Crystal; Space group; Case; Functional; Remark; Result
α-cristobalite SiO2(101) bearing 4.9 single silanol groups per nm²; -; one impact of a neutral 25 eV Ar atom, normal incidence, impact parameters 0.60 Å to H (0.1 Å above the surface) and 1.31 Å to O (0.3 Å below), slab at 0 K, depth measured from the topmost host atom, positive inward; r2SCAN molecular dynamics; one trajectory, not a mean; "projectile depth at 33.9 fs 0.16 Å; projectile depth at 42.4 fs 0.73 Å; projectile depth at 63.4 fs 1.80 Å; projectile depth at 94.3 fs 2.92 Å; projectile depth at 137.4 fs 4.07 Å; projectile depth at 218 fs 3.93 Å"
a Ga dangling bond (backed by three N) with Ge in place of the Ga near the interface of SiO2 on the polar faces of Al0.25Ga0.75N; -; 0.6 Å into the Al0.25Ga0.75N from interface 1, the metal face, (0001), of Al0.25Ga0.75N against SiO2; HSE06 hybrid DFT; "one site in one model; shallow levels aren't counted; includes a wider rearrangement of the stack"; "equilibrium charge state with EF = E_VBM of Al0.25Ga0.75N 2 e; thermodynamically stable charge state at EF = E_CBM in Al0.25Ga0.75N 0.00 e"
aqueous reaction Zn(OH)(H2O)2-OZn(OH)(H2O)2 + H2SO4 (Zn-O scission, cluster model of In, Ga, Zn or Sn oxide, e.g. IGZO, ITO); -; reactants plus 3 explicit H2O, preformed etchant complex conc. 1 M, incoming group attaches to the metal first; LC-ωPBE-D3(BJ)/SMD//B3LYP-D4; "this method missed its lab check; the change with temperature is unreliable; the metal has fewer neighbors than in many solids, so may react far more easily than its film; the metal may hold too few waters; ωB97M-V's barriers on metals are below measured ones; forms with a further bridge, which can be much lower, were left out"; log10 of the pseudo-first-order Eyring rate constant per bond in s⁻¹ at 80 °C and 1 mol/L preassociated etchant 8.2
NbSi2(10-12) surface reaction Nb(CH3)3Cl2* → Nb(CH2)(CH3)2Cl2* + H* (Si-terminated slab, 13.7 at./nm² of preadsorbed Si); -; simulation cell of 1.53 nm² in the surface plane; rev-vdW-DF2; "this method missed its lab check on clean surfaces' barriers; the layer has a lower arrangement that the search missed; it binds differently on the clean surface"; ΔETS relative to the clean surface (gas-phase reference for both) 1.66 eV
the reaction Si2H6* → 2 SiH3* on Si-terminated tetragonal MoSi2(112) precovered with 19.4 Mo per nm²; -; 1.24 nm² cell; r2SCAN+rVV10//rev-vdW-DF2; "not checked against measurements; the surface itself rearranges; the layer rearranges into a lower form than its reference; an adsorbed state may be short-lived; it may split as it lands"; energy change of the surface reaction, each species adsorbed on its own -2.57 eV
amorphous indium-zinc oxide (1:3 In:Zn); -; "Zn atom (bonded to 4 O and 1 H; to 4 O without the defect; 1.93 Å from the defect) at interstitial H (charge -1; as H on metal; nearest metals Zn at 1.6 Å, Zn at 1.9 Å, In at 2.2 Å, Zn at 3.0 Å and Zn at 3.1 Å)"; r2SCAN meta-GGA; "not checked against measurements; a learned potential made the glass; usually not the lowest form at this charge; without the cell's charged background, about 0.2 eV higher per unit of positive charge; with the core hole its sign may differ"; "initial-state ΔBE(Zn 1s) vs. the Zn mean in the defect-free film -0.01 eV; initial-state Zn 1s core-level shift (CLS) from the same atom's binding energy in the pristine structure 0.08 eV"
wurtzite GaN; P63mc; Mg on Ga's site next to Si on Ga's site, charge 0, C1 symmetry, local vibrational mode: the highest of 9, mainly a stretch of N-Si; r2SCAN meta-GGA; -; "harmonic vibrational frequency 836 cm-1; harmonic frequency with the defect's ²⁸Si replaced by ³⁰Si 829 cm-1; harmonic vibrational frequency with one ¹⁴N atom 1.74 Å from the defect's Si replaced by ¹⁵N 817 cm-1"
initially bare InP(110), after adsorbing 10.9 H per nm²; -; 1.47 nm² cell; r2SCAN+rVV10; a rebuilt layer, which a real surface needn't reach; average Bader charge, before surface modification, on surface P atoms that receive 1 added H -0.85 e
(100) germanium with a 2×1 dimer reconstruction and every dimer atom singly H-terminated; -; etch step (*Ge)2(*GeH)GeBr + HBr(g) → (*Ge)(*GeH)GeBr2 + *GeH (HBr breaking the Ge-Ge back bond), periodic slab with a lateral area of 1.28 nm²; r2SCAN+rVV10; its k-points omit Γ, so the gap may be too wide; "theoretical electronic band gap of the thin slab prior to the step, with surface states included 1.39 eV; theoretical gap between the highest occupied and lowest unoccupied levels of the thin slab, surface states included, after the step and loss of any gaseous product 1.37 eV"
bare m-ZrO2(-111) surface; -; "Si atom (in Cl2Si; bonded to 2 Cl, and to 2 O of the surface) of the adsorbed product of the step SiCl3* → SiCl2* + Cl* (earlier: Si2Cl6 dissociates at its bond to SiCl3; SiCl3 = trichlorosilyl), coverage = 0.75/nm2"; r2SCAN on r2SCAN+rVV10 geometries; the product may have lower forms; "initial-state Bader charge of Si (no core hole) 3.06 e; Si Bader charge (core-hole state, incl. hole charge) 2.92 e; Bader electron gain ΔN of the adsorbate in response to core ionization (overestimates the transferred charge) 0.47"
(0001) surface of β-Si3N4 with NH2 and NH coverages of 6.0 and 6.0 nm⁻²; -; "C atom (in C2H10N3Si; bonded to 3 H and N; one of 2 alike) of the adsorbed product of the step N-SiH(NMe2)2* + N2H4 → N-SiH(NMe2)(NHNH2)* + HNMe2 (earlier: SiH(NMe2)3 binds at N-H and loses NMe2 as HNMe2), coverage = 0.67/nm2"; HSE06 ΔSCF on r2SCAN+rVV10 geometries; "not checked against measurements; the product may have lower forms"; C 1s binding energy shift with respect to C bound to 3 H and one N in gaseous tris(dimethylamino)silane -1.17 eV
clean C54-TiSi2(001) slab; -; "C atom (bonded to 3 H and N; C-N 1.47 Å; one of 3 alike) of intact adsorbed W(NtBu)2(NMe2)2, coverage = 0.64/nm2"; r2SCAN ΔSCF on r2SCAN+rVV10 geometries; "not checked against measurements; the thin slab distorts; the surface is metastable, as it has a lower form; partly dissociated, with a bond stretched by over 18%; a bond of the surface opens"; "core-level C 1s binding-energy shift (relative to C bonded to 3 H and N in gaseous W(NtBu)2(NMe2)2, after adding the adsorbate-free surface's work function) -1.93 eV; initial-state part of the C 1s shift (relative to C bonded to 3 H and N in gaseous W(NtBu)2(NMe2)2, after adding the adsorbate-free surface's work function) 0.18 eV; final-state (screening) part of the C 1s shift (relative to C bonded to 3 H and N in gaseous W(NtBu)2(NMe2)2, after adding the adsorbate-free surface's work function) -2.11 eV"
AlAs (aluminum arsenide); -; point defect H_i, total spin moment of 1 μB in the 0 charge state and 0 μB in the -1 charge state; HSE06 hybrid DFT; one charge is never the lowest (negative U); "mass-weighted atomic displacement between the relaxed 0 and -1 charge states 3.85 amu^½ Å; maximum atomic displacement between charge states 0 and -1 0.47 Å"
free-standing (111) slab of monoclinic (P21/c) Hf0.5Zr0.5O2 with 6 cation layers; -; Hf and Zr in alternate planes, bare, doped with 1 La for Hf and 1 interstitial H per 49 Å² cell, dopants in the middle layers; PBEsol on r2SCAN+rVV10 geometries; not checked against measurements; "dopant solution energy (H2O and hexagonal La2O3 consumed, monoclinic HfO2 formed) 0.741 eV per La; magnitude of the change in the vacuum-level step ΔE_vac due to doping 0.06 eV"
monoclinic InGaZnO4 (IGZO); P2/m; Li_Zn–Al_Zn, cation-ordered cell, M = 1 μB at charge +1, M = 0 μB at charge 0; HISS + one-dimensional multiphonon theory with HSE06 coupling; "from an extrapolated curve; other routes probably dominate; such values missed their lab check badly, and real capture can be far faster"; hole capture cross section by direct multiphonon emission at room temperature for the defect in charge state 0 3.7e-18 cm²
gas-phase ligand exchange Hf(N(CH3)2)3Cp + BH3 → HfH(N(CH3)2)2Cp + BH2N(CH3)2; -; -; r2SCAN-D4//ωB97X-D3(BJ); not checked against measurements; TS enthalpy at 298 K relative to separated reactants (singlet pathway, step 2 of 2) -130.4 kJ mol⁻¹
H3O⁺-assisted cleavage of the Ge–O bond by HF in water for the Ge(SiH3)3-OH cluster model of SiGe; -; extra explicit H2O: 3, etchant: 1 mol/L, preassociated, mechanism: associative; PBE0-D3(BJ)/SMD//B3LYP-D4; "this method missed its lab check; the change with temperature is unreliable; rough, as its top isn't a saddle"; log10 of the pseudo-first-order Eyring rate constant per bond in s⁻¹ at 80 °C and 1 mol/L preassociated etchant 6.0
Li atom inserted into amorphous W2C; -; optimized from starting points in the largest free-volume pockets, avg. over sites; PBEsol on r2SCAN geometries; "the same calculation in r2SCAN missed its lab check; a learned potential made the glass; the glass settled further at some sites; other atoms move most in some hops; single hops understate the barrier to diffusion"; "activation energy of the lowest-barrier elementary jump 2.73 eV; saddle-point solution energy of the lowest-barrier hop vs. bulk Li 2.62 eV"
(111) face of bare iridium; -; ordered monolayer of the thiol C12H10S (R-SH → RS* + ½ H2, R = biphenyl-4-yl); rev-vdW-DF2; "not checked against measurements; a thicker slab probably binds a little more strongly; a small difference, which magnifies errors"; "grafting energy per additional molecule between grafting densities of 3.93 and 4.49 nm⁻² (negative = favourable) -0.6 eV; grafting energy per additional molecule between grafting densities of 4.49 and 5.24 nm⁻² (negative = favourable) -0.8 eV"
AlH(acac) adsorbed on Al/Ru-terminated RuAl(110); -; acac: acetylacetonate; rev-vdW-DF2; this method missed its lab check; formation energy relative to Al(s), CH4(g), H2O(g) and H2(g) 1.21 eV
interstitial H near the SiO2/Si0.5Ge0.5(001) interface, with Si0.5Ge0.5 strained to match Si; -; 4.0 Å into the Si0.5Ge0.5 from interface 2, bonded to 2 Si at charge +1, bonded to 1 Si at charge -1, Fermi level at the VBM of Si0.5Ge0.5, against H2 molecules; r2SCAN meta-GGA; "one site in one model; not checked against measurements"; "E^f (q = 0) 1.56 eV; E^f (q = -1) 1.55 eV"
F-terminated amorphous HfO2 (6.7 F nm⁻²); -; Hf atom (bonded to 4 Cl, and to 2 F of the surface) of intact adsorbed HfCl4, coverage = 0.84/nm2; PBEsol ΔSCF on r2SCAN+rVV10 geometries; "its lab check passed, but had no case like this; one small patch, and a learned potential made the glass; the surface is metastable, as it has a lower form; its calibration, in a metal, may not carry over; a bond of the surface opens; less sure for a transition metal in a compound"; Hf 4f7/2 core ionization energy (relative to the vacuum level of the surface with no adsorbate, calibrated using one experimental peak) 22.42 eV
amorphous In-Ga-Zn oxide (In:Ga:Zn = 5:1:6); -; "In atom (bonded to 6 O; 2.66 Å from the defect) at an O vacancy with one H 3.7 Å away (charge -1; as H on metal; the missing O was bonded to 2 In and 2 Zn; the metals nearest to the vacant site are Zn at 1.8 Å, In at 2.0 Å, Zn at 2.3 Å, In at 2.7 Å and In at 3.4 Å)"; HSE06 on r2SCAN geometries; "such values missed their lab check, which had only other elements; a learned potential made the glass; it may ionize in a larger cell; metals trap two of the electrons, and in HSE06 such forms are almost never as stable as charge +1"; C_Q (e²qQ/h) of ¹¹⁵In 237 MHz
gas-phase ion-pair formation e⁻ + ScCp2(SiH3) → ScCp2⁺ + SiH3⁻ + e⁻; -; -; ωB97M-V//ωB97X-D3(BJ); not checked against measurements; thermochemical threshold at 0 K 6.21 eV